Calculated properties

[r²SCAN] wurtzite AlN co-doped with Ca (8.33% of cation sites) and Zr (8.33% of cation sites), (0001) film, -3% epitaxial strain, one Al40Ca4Zr4N48 SQS supercell (remark: not checked against measurements): basal-plane static dielectric constant at fixed strain = 8.76, ε_zz (static, z ∥ c) at constant strain = 10.64